trigonal Nb3WAl2C2 (space group P3m1, no. 156)
functional: PET-OMat-S (machine-learned potential)
lowest optical phonon at the zone centre (negative if imaginary): 70.71 cm⁻¹

triclinic C23H11F5Te2S2 (space group P-1, no. 2)
functional: r2SCAN+D3(BJ)
lowest optical phonon at the zone centre (negative if imaginary): 29.39 cm⁻¹

Ti2NbGa2 (space group P4/mbm)
functional: PET-OMat-S (machine-learned potential)
lowest optical phonon at the zone centre (negative if imaginary): 100.8 cm⁻¹

tetragonal Nb7Ge (space group I4/mmm, no. 139)
functional: MACE-MPA-0 (machine-learned potential)
lowest optical phonon at the zone centre (negative if imaginary): 90.86 cm⁻¹

B1 YN, +1.6% (110) biaxial strain
functional: MACE-MPA-0+D3(BJ) (machine-learned potential)
lowest optical phonon at the zone centre (negative if imaginary): 170.7 cm⁻¹

BaSrP2O6 (space group Cm)
functional: MACE-MPA-0 (machine-learned potential)
lowest optical phonon at the zone centre (negative if imaginary): -115.3 cm⁻¹

Si2GeSn (space group Pmm2), +3% biaxial strain in the (001) plane
functional: LDA
lowest optical phonon at the zone centre (negative if imaginary): 73.39 cm⁻¹

orthorhombic ordered Cs2CuP0.5Sb0.5 (space group Amm2, no. 38)
functional: PET-OMat-S (machine-learned potential)
lowest optical phonon at the zone centre (negative if imaginary): 34.47 cm⁻¹

monoclinic La4SnAsTe2 (space group P2/m, no. 10)
functional: MACE-MPA-0 (machine-learned potential)
lowest optical phonon at the zone centre (negative if imaginary): 58.85 cm⁻¹

tetragonal MgZrCd (space group P4/nmm, no. 129)
functional: PBEsol
lowest optical phonon at the zone centre (negative if imaginary): 57.69 cm⁻¹

rhombohedral Bi2AsTe (space group R-3m, no. 166)
functional: PBEsol
lowest optical phonon at the zone centre (negative if imaginary): 53.77 cm⁻¹

tetragonal Ba3Tb2O5Cl2 (space group I4/mmm, no. 139)
functional: PBEsol
lowest optical phonon at the zone centre (negative if imaginary): -70.52 cm⁻¹

Co3Cu2Ni (space group C2/m)
functional: SevenNet-0 (machine-learned potential)
lowest optical phonon at the zone centre (negative if imaginary): 102.6 cm⁻¹

S (space group P3121)
functional: PBEsol
lowest optical phonon at the zone centre (negative if imaginary): 109.6 cm⁻¹

Ba3AsClBr2 (space group P4/mmm)
functional: PBEsol
lowest optical phonon at the zone centre (negative if imaginary): 20.23 cm⁻¹

rhombohedral GdAgS2 (space group R-3m, no. 166)
functional: MACE-MPA-0 (machine-learned potential)
lowest optical phonon at the zone centre (negative if imaginary): 27.23 cm⁻¹

monoclinic PdNi3Sn3 (space group Cm, no. 8)
functional: PET-OMat-S (machine-learned potential)
lowest optical phonon at the zone centre (negative if imaginary): 61.32 cm⁻¹

O3-NaCoO2 (space group R-3m), -0.5% uniaxial strain along [1-100]
functional: PBEsol
lowest optical phonon at the zone centre (negative if imaginary): 198.5 cm⁻¹

tetragonal Ti2FeCo9 (space group P4/mmm, no. 123)
functional: PET-OMat-S (machine-learned potential)
lowest optical phonon at the zone centre (negative if imaginary): 103.4 cm⁻¹

HgZn3Se3Te (space group P3m1)
functional: Stillinger-Weber (force field)
lowest optical phonon at the zone centre (negative if imaginary): 37.69 cm⁻¹

rhombohedral ScRh4Al3 (space group R-3m, no. 166)
functional: MACE-MPA-0 (machine-learned potential)
lowest optical phonon at the zone centre (negative if imaginary): 123.5 cm⁻¹

monoclinic C12H4Br4O2 (space group P2_1/c, no. 14), 2 GPa
functional: r2SCAN+D3(BJ)
lowest optical phonon at the zone centre (negative if imaginary): 42.32 cm⁻¹

wolframite InTaO4 (space group P2/c, no. 13), under uniaxial strain of -1% in the [100] direction
functional: PBEsol
lowest optical phonon at the zone centre (negative if imaginary): 106.0 cm⁻¹
mean electronic relative permittivity: 4.933
long-wavelength refractive index (mean over directions): 2.221

monoclinic Cu2HgSnS2Se2 (space group C2, no. 5)
functional: PET-OMAD-S (machine-learned potential)
lowest optical phonon at the zone centre (negative if imaginary): 37.31 cm⁻¹

monoclinic CoAgCu6 (space group P2/m, no. 10)
functional: SevenNet-l3i5 (machine-learned potential)
lowest optical phonon at the zone centre (negative if imaginary): 54.67 cm⁻¹

tetragonal Sc4RhAg3 (space group P4/mmm, no. 123)
functional: HSE06
lowest optical phonon at the zone centre (negative if imaginary): 60.91 cm⁻¹

La2ScAlSe6 (space group Fm-3m)
functional: PET-OMat-S (machine-learned potential)
lowest optical phonon at the zone centre (negative if imaginary): -110.1 cm⁻¹

orthorhombic Sc6Ru3Au2 (space group Immm, no. 71)
functional: PET-OMat-S (machine-learned potential)
lowest optical phonon at the zone centre (negative if imaginary): 66.97 cm⁻¹

C7H6N4Te3 (space group P-1)
functional: PET-MAD-S 1.6+D3(BJ) (machine-learned potential)
lowest optical phonon at the zone centre (negative if imaginary): 26.96 cm⁻¹

cubic HfPdFeGa (space group F-43m, no. 216)
functional: MACE-MPA-0 (machine-learned potential)
remark: not the ground state
lowest optical phonon at the zone centre (negative if imaginary): 115.5 cm⁻¹

CoCuAl (space group P3m1)
functional: PET-OMat-S (machine-learned potential)
lowest optical phonon at the zone centre (negative if imaginary): 69.99 cm⁻¹

rhombohedral Y2CoPd3 (space group R-3m, no. 166)
functional: PBEsol
lowest optical phonon at the zone centre (negative if imaginary): 56.52 cm⁻¹